Calculated properties

Compound & System & Theory & Remark & Result \\
\hline
gas-phase dissociative ionization e⁻ + AlMe(OMe)2 → AlMe(OMe)⁺ + OCH3 + 2 e⁻ & - & PBE0-D3(BJ)//ωB97X-D3(BJ) & not checked against measurements & minimum energy thermochemically required for the reaction at 0 K 11.10 eV \\
Ir (fcc) sigma-3 (111)[1$\bar{1}$0] symmetric tilt grain boundary containing S & lowest-energy site, one solute atom per 0.77 nm² & DFT (r2SCAN) & - & r$_{min}$(S–Ir) measured from the solute 2.34 Å; Bader charge on the S solute atom -0.19 e; Voronoi atomic volume of segregated S 14.2 Å3 \\
HBr precursor or reactant on an unpassivated β-Si$_3$N$_4$(0001) surface & 0.67 intact molecules per nm² & r2SCAN+rVV10 & the surface is metastable, as it has a lower form; at best metastable, as a reacted form is lower in r2SCAN+rVV10 & net charge of the adsorbed species by Bader partitioning 0.05 e; vacuum level shift ΔE$_{vac}$ due to adsorption -0.58 eV \\
non-crystalline HfO$_2$ carrying 6.7 OH per nm² of surface & N atom (bonded to 2 C and Hf; one of 2 alike) of intact adsorbed Hf(NMe2)4, adsorbed at a surface density of 0.84 × 10¹⁴ per cm² & PBEsol ΔSCF on r2SCAN+rVV10 geometries & not checked against measurements; one small patch, and a learned potential made the glass; at best metastable, as a reacted form is lower; a bond of the surface opens & shift of the nitrogen 1s binding energy from that of nitrogen bonded to 2 C and one Hf in tetrakis(dimethylamino)hafnium vapour -0.79 eV \\
gas-phase dissociation RuCpMe → RuCp + CH3 & - & PBE0-D3(BJ)//ωB97X-D3(BJ) & not checked against measurements & 0 K bond dissociation energy 2.87 eV \\
non-crystalline InGaZnO$_4$ carrying 6.9 OH per nm² of surface & surface Zn atom (bonded to 5 O; 1.3 Å below the adsorbate-free surface's top heavy atom) beside the adsorbed product of the step O-H* + O-GaMe2* → (O)2GaMe* + CH4 (earlier: GaMe3 binds at O-H and loses Me as CH4), adsorbed at a surface density of 0.86 × 10¹⁴ per cm² & r2SCAN ΔSCF on r2SCAN+rVV10 geometries & its lab check passed, but had no case like this; one small patch, and a learned potential made the glass; the surface is metastable, as it has a lower form; its calibration, in a metal, may not carry over; the product may have lower forms & Zn 2p3/2 XPS binding energy referred to the vacuum level of the surface before adsorption and calibrated to a single measured peak 1026.05 eV \\
an O vacancy near the interface of Al2O3 on Al0.25Ga0.75N(0001) & 3.6 Å into the amorphous Al2O3 from interface 1, the Ga face, (0001), of Al0.25Ga0.75N against Al2O3, at a site bonded to 3 Al, Fermi level at the VBM of Al0.25Ga0.75N, against O2 molecules & DFT (r2SCAN) & one site in one model; includes a wider rearrangement of the stack; not converged with the cell's size; a lower structure may be missing; not checked against measurements & formation energy for a defect charge of +2 1.57 eV \\
gaseous Te(NMe2)2 & name: bis(dimethylamido)tellurium & ωB97M-V without VV10//ωB97X-D3(BJ) & - & dipole moment μ 1.29 D \\
SiO$_2$(101) (α-cristobalite, single SiOH: 4.9 nm⁻²) & C atom (in C6H16HfN2; bonded to 3 H and N; one of 2 alike) of the adsorbed product of the step O-H* + O-Hf(NEtMe)3* → (O)2Hf(NEtMe)2* + HNEtMe (earlier: Hf(NEtMe)4 binds at O-H and loses NEtMe as HNEtMe), adsorbed at a surface density of 0.61 × 10¹⁴ per cm² & r2SCAN on r2SCAN+rVV10 geometries & the product may have lower forms & ground-state partial charge on C from Bader analysis 0.33 e; Bader charge on C in the core-hole state, including the charge of the hole -0.76 e; increase in the adsorbate's Bader electron population with the core hole (an overestimate of the charge transfer) 0.11; max–min spread in initial-state C 1s chemical shifts among like atoms 0.19 eV \\
clean (100) surface of silicon with p(2×2) ordering of buckled dimers & C atom (in CO; bonded to O, and to Si of the surface) of reacted W(CO)6 (split into C5O5W (on Si) and CO (on Si)), adsorbed at a surface density of 0.85 × 10¹⁴ per cm² & r2SCAN on r2SCAN+rVV10 geometries & other products may be lower; less sure, as electrons probably drifted into a level that the hole pulls down & Bader charge on C in the core-hole state, including the charge of the hole -0.03 e; increase in the adsorbate's Bader electron population with the core hole (an overestimate of the charge transfer) 0.86 \\
ZrO$_2$($\bar{1}$11) (monoclinic, clean surface) & ordered monolayer of the thiol C10H5F17S (R-SH → RS* + H*, R = 1H,1H,2H,2H-perfluorodecyl, H* on a surface anion), grafting density 3.38 molecules/nm², 3 per simulation cell & rev-vdW-DF2 & this kind of calculation missed its lab check; such changes were mostly too negative; protons moved, so the layer isn't quite the equation's product & Φ$_{coated}$ − Φ$_{uncoated}$ (step in E$_{vac}$ at zero band bending) 0.40 eV \\
BC on Ru(10$\bar{1}$5) & - & rev-vdW-DF2 & - & minimum adsorbate–surface B–Ru distance 2.10 Å; minimum adsorbate–surface C–Ru distance 1.90 Å; d_B–C of the adsorbed species 1.47 Å \\